Relaxed structures from a DFT study of these cases:
- S on Si's site with added H near the interface of pseudomorphic Si0.75Ge0.25 on Si(001)
- S on Si's site near the interface of pseudomorphic Si0.75Ge0.25 on Si(001)

They can include metastable forms and reference structures, such as a clean host or a free molecule. Learned potentials proposed many of the starting structures, and made any amorphous part.

A periodic cell (Ge30HSSi209, charge -1), relaxed in r2SCAN:
241
Lattice="12.174 0 0 0 12.174 0 0 0 32.9198" pbc="T T T"
Si 7.92 0.591 0.69
Si 11.565 1.849 0.694
Si 3.041 3.025 0.713
Si 6.683 4.279 0.693
Ge 10.346 5.468 0.718
Si 1.829 6.674 0.706
Si 5.473 7.916 0.707
Ge 9.125 9.127 0.715
Ge 0.632 10.302 0.692
Si 4.276 11.556 0.712
Ge 0.016 0.018 2.084
Si 3.669 1.203 2.075
Ge 7.316 2.435 2.085
Si 10.972 3.625 2.108
Si 2.41 4.843 2.06
Si 6.11 6.1 2.059
Si 9.754 7.302 2.122
Si 1.23 8.466 2.102
Si 4.86 9.727 2.085
Si 8.479 10.969 2.09
Ge 4.253 5.484 3.439
Si 7.916 6.699 3.442
Si 1.874 0.594 3.455
Si 5.477 1.784 3.462
Si 9.168 3.018 3.482
Si 0.609 4.266 3.458
Si 11.586 7.884 3.478
Si 3.041 9.115 3.457
Si 6.675 10.337 3.459
Ge 10.316 11.555 3.499
Si 3.621 7.306 4.842
Si 7.302 8.505 4.795
Si 10.982 9.698 4.838
Si 2.461 10.949 4.808
Si 6.091 12.158 4.834
Si 9.728 1.228 4.895
Ge 1.228 2.419 4.852
Ge 4.879 3.613 4.875
Ge 8.539 4.868 4.859
Si 0.011 6.069 4.859
Si 7.889 0.618 6.219
Si 11.561 1.808 6.249
Si 1.832 6.669 6.226
Ge 5.488 7.867 6.21
Ge 9.142 9.07 6.207
Ge 0.632 10.349 6.234
Si 4.25 11.587 6.174
Si 3.041 3.029 6.276
Si 6.713 4.238 6.265
Si 10.392 5.453 6.254
Si 0.008 0.018 7.639
Si 3.653 1.186 7.592
Si 7.305 2.414 7.611
Si 10.983 3.624 7.613
Si 2.446 4.861 7.614
Si 6.097 6.041 7.636
Si 9.728 7.238 7.622
Si 1.226 8.477 7.598
Ge 4.877 9.776 7.587
Ge 8.535 10.958 7.626
Si 1.844 0.61 8.991
Si 5.466 1.818 8.953
Si 9.145 3.002 8.956
Si 0.634 4.246 8.985
Si 4.273 5.428 8.991
Si 7.92 6.638 8.99
Ge 11.563 7.901 9.009
Ge 3.032 9.125 9.021
Si 6.684 10.344 9.002
Si 10.383 11.573 9.021
Si 4.866 3.597 10.339
Si 8.545 4.804 10.307
Ge 6.126 0.024 10.377
Si 9.737 1.211 10.365
Si 1.267 2.44 10.359
Si 0.061 6.054 10.371
Ge 3.675 7.232 10.444
Ge 7.319 8.5 10.382
Si 10.976 9.767 10.403
Si 2.389 10.97 10.389
Si 6.756 4.072 11.557
Ge 11.604 1.777 11.743
Ge 10.379 5.434 11.699
Si 9.142 9.216 11.745
Si 7.956 0.634 11.791
Si 3.063 3.05 11.753
Si 1.804 6.683 11.809
Si 5.491 7.919 11.825
Si 0.619 10.323 11.782
Ge 4.235 11.575 11.766
H 8.063 6.741 12.005
Si 9.311 7.192 12.873
Si 7.332 2.459 13.11
Si 2.479 4.875 13.137
Si 3.618 1.244 13.153
Ge 11.003 3.642 13.184
Si 1.156 8.497 13.162
Ge 4.855 9.721 13.23
Si 8.54 10.982 13.159
Si 0.012 12.121 13.162
S 6.019 6.173 13.328
Ge 11.337 7.894 14.408
Si 1.825 0.585 14.517
Ge 5.487 1.856 14.518
Si 9.1 3.097 14.525
Si 0.679 4.283 14.542
Si 10.356 11.558 14.532
Si 4.215 5.547 14.6
Si 2.96 9.117 14.557
Si 6.732 10.385 14.56
Si 7.872 6.771 14.672
Si 6.084 0.007 15.925
Ge 9.717 1.242 15.902
Ge 1.233 2.43 15.919
Si 4.893 3.706 15.913
Si 8.491 4.888 15.925
Ge 12.169 6.128 15.89
Si 10.946 9.744 15.898
Si 2.413 10.958 15.912
Si 3.624 7.355 15.951
Si 7.289 8.593 15.974
Si 7.883 0.616 17.303
Si 11.553 1.848 17.313
Si 3.077 3.082 17.288
Si 6.694 4.28 17.301
Si 10.328 5.493 17.278
Si 1.821 6.717 17.315
Si 5.459 7.954 17.301
Si 9.144 9.167 17.298
Si 0.58 10.369 17.272
Si 4.246 11.573 17.267
Si 3.663 1.236 18.637
Si 9.732 7.322 18.641
Si 12.165 0.014 18.651
Si 7.293 2.447 18.658
Si 10.939 3.675 18.652
Si 2.435 4.889 18.657
Si 6.079 6.115 18.65
Si 1.204 8.554 18.651
Si 4.85 9.77 18.663
Si 8.515 10.977 18.667
Si 1.824 0.634 19.997
Si 5.473 1.836 20.019
Si 9.122 3.057 20.015
Si 0.6 4.279 20.006
Si 4.259 5.497 20.016
Si 7.908 6.717 20.009
Si 11.555 7.931 20.007
Si 3.026 9.156 20.017
Si 6.687 10.365 20.018
Si 10.342 11.586 20.018
Si 6.084 0.013 21.379
Si 9.735 1.234 21.378
Si 1.211 2.453 21.367
Si 4.865 3.666 21.373
Si 8.514 4.886 21.369
Si 12.17 6.106 21.369
Si 3.645 7.324 21.37
Si 7.296 8.536 21.373
Si 10.947 9.754 21.372
Si 2.426 10.984 21.371
Si 7.911 0.619 22.736
Si 11.563 1.842 22.734
Si 3.036 3.059 22.73
Si 6.693 4.272 22.732
Si 10.344 5.492 22.728
Si 1.821 6.71 22.731
Si 5.472 7.925 22.732
Si 9.124 9.143 22.734
Si 0.601 10.365 22.73
Si 4.254 11.579 22.734
Si 12.167 0.013 24.093
Si 3.646 1.231 24.091
Si 7.302 2.445 24.093
Si 10.954 3.666 24.092
Si 2.429 4.883 24.091
Si 6.082 6.097 24.092
Si 9.735 7.314 24.09
Si 1.213 8.536 24.089
Si 4.864 9.751 24.092
Si 8.517 10.966 24.097
Si 11.562 7.922 25.45
Si 1.821 0.619 25.451
Si 5.475 1.834 25.45
Si 9.129 3.05 25.452
Si 0.605 4.272 25.452
Si 4.257 5.486 25.451
Si 7.911 6.701 25.451
Si 3.039 9.14 25.451
Si 6.691 10.355 25.453
Si 10.344 11.574 25.455
Si 6.081 0.006 26.812
Si 9.736 1.225 26.816
Si 1.214 2.445 26.814
Si 4.866 3.658 26.81
Si 8.517 4.873 26.812
Si 12.17 6.096 26.814
Si 3.648 7.312 26.808
Si 7.303 8.526 26.81
Si 10.955 9.746 26.813
Si 2.432 10.966 26.811
Si 7.908 0.612 28.172
Si 11.565 1.832 28.175
Si 3.044 3.048 28.173
Si 6.691 4.26 28.173
Si 10.344 5.478 28.172
Si 1.826 6.702 28.172
Si 5.477 7.913 28.166
Si 9.13 9.134 28.171
Si 0.61 10.352 28.172
Si 4.257 11.57 28.175
Si 0.005 0.003 29.53
Si 3.651 1.222 29.537
Si 7.298 2.433 29.536
Si 10.955 3.654 29.539
Si 2.436 4.874 29.53
Si 6.078 6.085 29.53
Si 9.733 7.302 29.527
Si 1.221 8.526 29.532
Si 4.872 9.737 29.525
Si 8.522 10.96 29.532
Si 1.828 0.607 30.896
Si 5.476 1.825 30.904
Si 9.125 3.038 30.895
Si 0.616 4.261 30.891
Si 4.257 5.477 30.9
Si 7.904 6.694 30.886
Si 11.564 7.905 30.879
Si 3.055 9.123 30.891
Si 6.694 10.346 30.889
Si 10.353 11.57 30.887
Si 8.496 4.863 32.241
Si 0.018 6.091 32.246
Si 7.277 8.511 32.244
Si 10.955 9.731 32.223
Si 2.475 10.957 32.242
Si 9.744 1.215 32.26
Si 1.221 2.434 32.258
Si 4.859 3.65 32.266
Si 3.651 7.3 32.268
Si 6.092 12.166 32.258

A periodic cell (Ge30HSSi209, charge +1), relaxed in r2SCAN:
241
Lattice="12.174 0 0 0 12.174 0 0 0 32.9198" pbc="T T T"
Si 7.902 0.598 0.682
Si 11.553 1.85 0.688
Si 3.028 3.029 0.708
Si 6.671 4.284 0.688
Ge 10.332 5.469 0.711
Si 1.818 6.678 0.704
Si 5.46 7.923 0.703
Ge 9.111 9.132 0.709
Ge 0.618 10.305 0.686
Si 4.258 11.563 0.713
Ge 12.171 0.019 2.08
Si 3.642 1.211 2.079
Ge 7.295 2.439 2.079
Si 10.95 3.624 2.101
Si 2.391 4.844 2.058
Si 6.09 6.103 2.051
Si 9.733 7.303 2.112
Si 1.211 8.471 2.098
Si 4.841 9.734 2.082
Si 8.455 10.975 2.078
Ge 4.232 5.491 3.432
Si 7.894 6.703 3.432
Si 1.843 0.604 3.462
Si 5.454 1.792 3.455
Si 9.144 3.019 3.476
Si 0.582 4.267 3.451
Si 11.559 7.888 3.467
Si 3.019 9.124 3.451
Si 6.655 10.348 3.454
Ge 10.286 11.567 3.482
Ge 8.51 4.87 4.846
Si 12.152 6.068 4.843
Si 3.587 7.312 4.831
Si 7.274 8.51 4.782
Si 10.94 9.707 4.808
Si 2.438 10.957 4.807
Si 6.07 12.17 4.832
Si 9.699 1.23 4.892
Ge 1.178 2.426 4.862
Ge 4.845 3.618 4.867
Si 7.867 0.622 6.224
Si 10.358 5.457 6.243
Si 1.793 6.676 6.207
Ge 5.456 7.876 6.192
Ge 9.111 9.074 6.191
Ge 0.579 10.369 6.195
Si 4.237 11.591 6.174
Si 11.505 1.82 6.275
Si 3.002 3.037 6.267
Si 6.684 4.239 6.25
Si 1.152 8.498 7.543
Si 12.143 0.015 7.637
Si 3.61 1.19 7.58
Si 7.278 2.426 7.611
Si 10.921 3.65 7.643
Si 2.389 4.865 7.602
Si 6.049 6.041 7.605
Si 9.701 7.245 7.604
Ge 4.86 9.775 7.588
Ge 8.511 10.952 7.621
Si 5.437 1.79 8.921
Si 7.877 6.641 8.947
Ge 2.941 9.167 8.934
Si 1.806 0.615 8.981
Si 9.084 3.029 9.01
Si 0.583 4.262 8.998
Si 4.225 5.429 8.956
Ge 11.524 7.914 8.993
Si 6.68 10.325 9.017
Si 10.347 11.568 9.022
Si 1.219 2.438 10.345
Si 4.792 3.568 10.292
Ge 3.555 7.282 10.312
Ge 6.101 0.012 10.373
Si 9.71 1.211 10.366
Si 8.462 4.876 10.365
Si 12.159 6.074 10.376
Ge 7.321 8.461 10.396
Si 10.931 9.758 10.409
Si 2.357 10.973 10.366
Si 6.611 4.154 11.634
Ge 11.568 1.79 11.743
Si 3.016 3.009 11.744
Si 5.384 7.887 11.68
Si 7.926 0.657 11.784
Ge 10.295 5.523 11.759
Si 1.773 6.667 11.78
Si 9.129 9.169 11.802
Si 0.592 10.337 11.767
Ge 4.223 11.525 11.754
S 5.389 5.808 12.606
Si 3.603 1.2 13.139
Si 2.349 4.816 13.121
Si 1.257 8.529 13.121
Si 7.295 2.485 13.16
Ge 10.918 3.649 13.168
Si 9.755 7.373 13.173
Ge 4.913 9.665 13.218
Si 8.528 11.001 13.158
Si 0.006 12.134 13.162
H 6.932 6.431 13.998
Si 1.824 0.568 14.52
Ge 5.458 1.808 14.523
Si 0.588 4.239 14.532
Si 4.136 5.426 14.504
Ge 11.604 7.969 14.533
Si 10.358 11.568 14.526
Si 9.083 3.096 14.558
Si 3.027 9.114 14.551
Si 6.767 10.354 14.571
Si 8.135 6.806 14.749
Ge 9.728 1.236 15.916
Ge 1.238 2.418 15.917
Si 4.927 3.689 15.897
Ge 0.045 6.078 15.938
Si 3.722 7.314 15.882
Si 10.973 9.793 15.94
Si 2.451 10.951 15.908
Si 6.101 12.152 15.931
Si 8.6 4.891 15.991
Si 7.395 8.606 16.01
Si 7.898 0.607 17.313
Si 11.574 1.834 17.324
Si 3.097 3.08 17.276
Si 6.733 4.297 17.288
Si 1.912 6.692 17.289
Si 5.53 7.931 17.278
Si 0.635 10.369 17.287
Si 4.27 11.563 17.276
Si 10.397 5.468 17.359
Si 9.197 9.191 17.358
Si 3.688 1.234 18.631
Si 7.315 2.453 18.65
Si 1.26 8.531 18.633
Si 4.886 9.745 18.645
Si 0.022 0.008 18.665
Si 10.996 3.648 18.7
Si 2.477 4.875 18.665
Si 6.112 6.108 18.656
Si 9.775 7.321 18.675
Si 8.55 10.994 18.701
Si 1.857 0.632 20.003
Si 5.498 1.837 20.014
Si 9.144 3.05 20.023
Si 0.651 4.268 20.034
Si 4.293 5.491 20.023
Si 7.938 6.712 20.02
Si 11.611 7.92 20.014
Si 3.067 9.143 20.013
Si 6.71 10.353 20.019
Si 10.379 11.59 20.043
Si 6.102 0.009 21.375
Si 9.759 1.235 21.394
Si 1.249 2.441 21.386
Si 4.891 3.66 21.38
Si 8.538 4.879 21.377
Si 0.029 6.097 21.382
Si 3.671 7.316 21.377
Si 7.319 8.531 21.381
Si 10.985 9.745 21.376
Si 2.458 10.974 21.366
Si 7.928 0.613 22.738
Si 11.588 1.843 22.743
Si 3.068 3.053 22.744
Si 6.715 4.267 22.739
Si 10.368 5.487 22.733
Si 1.848 6.707 22.742
Si 5.494 7.92 22.739
Si 9.152 9.136 22.733
Si 0.631 10.363 22.733
Si 4.277 11.576 22.735
Si 0.013 0.009 24.096
Si 3.667 1.224 24.1
Si 7.317 2.438 24.097
Si 10.972 3.665 24.1
Si 2.45 4.878 24.1
Si 6.099 6.092 24.097
Si 9.753 7.309 24.094
Si 1.233 8.534 24.095
Si 4.881 9.747 24.094
Si 8.536 10.96 24.096
Si 1.837 0.618 25.456
Si 5.491 1.829 25.457
Si 9.143 3.047 25.454
Si 0.621 4.272 25.459
Si 4.273 5.483 25.457
Si 7.926 6.698 25.453
Si 11.577 7.921 25.453
Si 3.055 9.14 25.455
Si 6.707 10.351 25.453
Si 10.359 11.572 25.456
Si 6.093 0.001 26.814
Si 9.745 1.222 26.817
Si 1.223 2.442 26.816
Si 4.875 3.654 26.814
Si 8.525 4.869 26.814
Si 0.006 6.095 26.817
Si 3.658 7.31 26.811
Si 7.312 8.523 26.812
Si 10.963 9.744 26.814
Si 2.441 10.964 26.814
Si 7.915 0.61 28.173
Si 11.571 1.832 28.176
Si 3.049 3.048 28.174
Si 6.697 4.26 28.174
Si 10.349 5.478 28.171
Si 1.832 6.703 28.172
Si 5.483 7.913 28.167
Si 9.134 9.134 28.173
Si 0.615 10.352 28.172
Si 4.264 11.569 28.175
Si 0.003 0.002 29.53
Si 3.651 1.222 29.535
Si 7.298 2.431 29.535
Si 10.954 3.654 29.538
Si 2.436 4.874 29.53
Si 6.078 6.084 29.529
Si 9.732 7.301 29.527
Si 1.22 8.526 29.532
Si 4.871 9.736 29.525
Si 8.519 10.959 29.534
Si 1.825 0.609 30.894
Si 5.47 1.827 30.901
Si 9.121 3.039 30.892
Si 0.612 4.263 30.891
Si 4.253 5.48 30.899
Si 7.9 6.696 30.884
Si 11.56 7.906 30.878
Si 3.051 9.125 30.89
Si 6.688 10.35 30.889
Si 10.348 11.572 30.886
Si 8.486 4.864 32.236
Si 0.009 6.092 32.244
Si 7.267 8.513 32.24
Si 10.944 9.732 32.219
Si 2.464 10.958 32.24
Si 9.733 1.215 32.257
Si 1.211 2.435 32.253
Si 4.849 3.651 32.263
Si 3.641 7.302 32.266
Si 6.075 12.17 32.257

A periodic cell (Ge30HSSi209, net moment 1 μB), relaxed in r2SCAN:
241
Lattice="12.174 0 0 0 12.174 0 0 0 32.9198" pbc="T T T"
Si 7.915 0.618 0.683
Si 11.566 1.87 0.689
Si 3.041 3.049 0.708
Si 6.683 4.304 0.688
Ge 10.348 5.494 0.709
Si 1.833 6.699 0.708
Si 5.473 7.941 0.707
Ge 9.124 9.152 0.713
Ge 0.631 10.325 0.69
Si 4.273 11.58 0.713
Ge 0.015 0.043 2.082
Si 3.663 1.233 2.075
Ge 7.314 2.464 2.078
Si 10.975 3.655 2.096
Si 2.411 4.866 2.06
Si 6.11 6.126 2.055
Si 9.755 7.326 2.115
Si 1.233 8.496 2.103
Si 4.86 9.755 2.086
Si 8.472 10.999 2.08
Ge 4.252 5.516 3.436
Si 7.915 6.732 3.435
Si 1.865 0.631 3.457
Si 5.472 1.822 3.453
Si 9.169 3.061 3.463
Si 0.607 4.293 3.455
Si 11.584 7.914 3.471
Si 3.041 9.155 3.461
Si 6.673 10.376 3.458
Ge 10.302 11.595 3.485
Si 6.092 0.032 4.829
Ge 8.537 4.902 4.849
Si 3.613 7.339 4.836
Si 7.299 8.54 4.787
Si 10.965 9.735 4.811
Si 2.465 10.996 4.813
Si 9.73 1.28 4.875
Ge 1.216 2.453 4.862
Ge 4.873 3.648 4.872
Si 0.008 6.096 4.851
Si 7.896 0.691 6.197
Si 10.387 5.486 6.247
Si 1.823 6.705 6.219
Ge 5.481 7.911 6.196
Ge 9.139 9.105 6.198
Ge 0.605 10.402 6.197
Si 4.259 11.648 6.183
Si 11.54 1.85 6.263
Si 3.033 3.071 6.277
Si 6.71 4.279 6.256
Si 1.182 8.533 7.546
Si 0.002 0.053 7.636
Si 3.662 1.25 7.615
Si 7.308 2.472 7.618
Si 10.964 3.671 7.633
Si 2.432 4.898 7.619
Si 6.082 6.081 7.615
Si 9.725 7.269 7.614
Ge 4.879 9.821 7.575
Ge 8.56 11.035 7.57
Ge 2.968 9.204 8.939
Si 6.726 10.439 8.932
Si 1.836 0.661 8.982
Si 5.481 1.896 8.982
Si 9.13 3.056 8.997
Si 0.618 4.288 8.998
Si 4.262 5.487 8.979
Si 7.9 6.685 8.966
Ge 11.558 7.934 8.999
Si 10.38 11.599 9.018
Si 8.495 4.879 10.35
Ge 3.607 7.34 10.326
Ge 7.336 8.604 10.279
Ge 6.121 0.062 10.368
Si 9.737 1.232 10.369
Si 1.259 2.478 10.358
Si 4.865 3.69 10.382
Si 0.036 6.094 10.386
Si 10.948 9.775 10.409
Si 2.371 11.016 10.364
Si 5.436 8.117 11.579
Ge 11.603 1.806 11.744
Si 6.751 4.124 11.696
Ge 10.335 5.502 11.735
Ge 4.21 11.638 11.747
Si 7.97 0.598 11.784
Si 3.053 3.083 11.758
Si 1.828 6.707 11.781
Si 9.123 9.154 11.764
Si 0.606 10.355 11.763
H 5.865 6.952 12.36
Si 7.362 2.399 13.139
Si 2.514 4.909 13.139
Si 9.634 7.308 13.121
Si 1.212 8.529 13.122
Si 3.614 1.276 13.151
Ge 10.996 3.665 13.184
Ge 4.853 9.776 13.159
Si 8.538 10.949 13.155
Si 0.015 12.142 13.162
S 6.312 5.399 13.741
Si 1.837 0.576 14.518
Ge 5.489 1.825 14.537
Si 9.128 3.07 14.548
Si 0.706 4.273 14.526
Ge 11.51 7.926 14.506
Si 3.013 9.11 14.533
Si 6.721 10.354 14.536
Si 10.359 11.548 14.518
Si 4.247 5.415 14.677
Si 7.961 6.655 14.662
Ge 9.73 1.21 15.918
Ge 1.243 2.414 15.925
Ge 0.032 6.069 15.93
Si 3.679 7.322 15.914
Si 7.287 8.525 15.907
Si 10.944 9.761 15.922
Si 2.436 10.937 15.901
Si 6.088 12.14 15.928
Si 4.861 3.609 16.011
Si 8.58 4.843 15.99
Si 7.886 0.586 17.307
Si 11.569 1.818 17.32
Si 6.714 4.253 17.308
Si 10.383 5.444 17.346
Si 1.878 6.695 17.304
Si 5.488 7.917 17.295
Si 9.13 9.114 17.273
Si 0.612 10.343 17.275
Si 4.255 11.542 17.278
Si 3.061 3.003 17.358
Si 1.232 8.522 18.648
Si 3.661 1.172 18.683
Si 7.309 2.421 18.668
Si 10.98 3.627 18.697
Si 2.453 4.86 18.671
Si 6.099 6.084 18.656
Si 9.751 7.298 18.652
Si 4.871 9.735 18.659
Si 8.518 10.935 18.654
Si 0.009 12.157 18.657
Si 1.827 0.586 20.032
Si 5.486 1.811 20.029
Si 9.136 3.028 20.03
Si 0.63 4.255 20.037
Si 4.277 5.475 20.024
Si 7.923 6.695 20.016
Si 11.577 7.911 20.009
Si 3.048 9.128 20.021
Si 6.697 10.339 20.021
Si 10.35 11.551 20.01
Si 9.747 1.201 21.381
Si 1.233 2.423 21.386
Si 4.879 3.644 21.381
Si 8.528 4.865 21.376
Si 0.007 6.087 21.378
Si 3.659 7.301 21.378
Si 7.309 8.516 21.38
Si 10.964 9.732 21.375
Si 2.439 10.943 21.392
Si 6.099 12.163 21.386
Si 7.923 0.599 22.744
Si 11.573 1.821 22.738
Si 3.055 3.039 22.743
Si 6.704 4.257 22.738
Si 10.353 5.477 22.735
Si 1.832 6.696 22.738
Si 5.483 7.91 22.739
Si 9.137 9.127 22.736
Si 0.61 10.341 22.744
Si 4.268 11.561 22.742
Si 3.662 1.215 24.101
Si 7.314 2.431 24.097
Si 10.962 3.65 24.095
Si 2.439 4.869 24.096
Si 6.092 6.084 24.097
Si 9.744 7.302 24.096
Si 1.221 8.518 24.102
Si 4.877 9.736 24.1
Si 8.53 10.951 24.103
Si 0.006 12.172 24.101
Si 1.832 0.612 25.457
Si 5.487 1.826 25.457
Si 9.137 3.043 25.456
Si 0.613 4.264 25.455
Si 4.265 5.479 25.454
Si 7.918 6.695 25.456
Si 11.568 7.912 25.458
Si 3.048 9.133 25.456
Si 6.701 10.347 25.459
Si 10.354 11.567 25.461
Si 6.092 0.001 26.817
Si 9.745 1.221 26.82
Si 1.223 2.44 26.816
Si 4.875 3.654 26.813
Si 8.525 4.869 26.815
Si 0.003 6.088 26.818
Si 3.657 7.307 26.812
Si 7.312 8.522 26.816
Si 10.963 9.741 26.818
Si 2.441 10.962 26.815
Si 7.915 0.614 28.176
Si 11.571 1.836 28.178
Si 3.05 3.052 28.173
Si 6.697 4.264 28.175
Si 10.349 5.48 28.175
Si 1.831 6.704 28.172
Si 5.483 7.915 28.169
Si 9.135 9.137 28.176
Si 0.616 10.355 28.173
Si 4.264 11.573 28.177
Si 0.01 0.009 29.532
Si 3.656 1.228 29.536
Si 7.303 2.439 29.536
Si 10.96 3.66 29.541
Si 2.442 4.88 29.531
Si 6.084 6.091 29.531
Si 9.739 7.308 29.529
Si 1.227 8.532 29.532
Si 4.877 9.742 29.527
Si 8.526 10.966 29.535
Si 1.832 0.62 30.896
Si 5.477 1.839 30.902
Si 9.127 3.051 30.894
Si 0.619 4.275 30.892
Si 4.26 5.491 30.899
Si 7.906 6.708 30.885
Si 11.568 7.92 30.879
Si 3.058 9.136 30.892
Si 6.696 10.36 30.89
Si 10.355 11.584 30.888
Si 8.5 4.879 32.238
Si 0.024 6.111 32.244
Si 7.28 8.527 32.244
Si 10.957 9.747 32.222
Si 2.477 10.972 32.242
Si 6.089 0.009 32.257
Si 9.745 1.231 32.258
Si 1.224 2.45 32.254
Si 4.861 3.667 32.264
Si 3.655 7.316 32.268
